## Sr4Ta2PN5 [P1], middle pair
HSE12s results
remark: doubtful: it includes the strain energy of another functional's geometry
defect pairing energy (negative when pairing is favourable): -0.665 eV

## Mg7ReC12 [C2/m], dopants close together
r2SCAN+D3(BJ) results
remark: doubtful: it includes the strain energy of another functional's geometry
defect pairing energy (negative when pairing is favourable): -0.586 eV

## Ga15Al9Se12P2S10 [Cm], dopants close together
TM results
remark: doubtful: it includes the strain energy of another functional's geometry
defect pairing energy (negative when pairing is favourable): -1.009 eV

## Mg11ScB4N12 [Cm], dopants close together
LDA results
remark: doubtful: it includes the strain energy of another functional's geometry
defect pairing energy (negative when pairing is favourable): -0.052 eV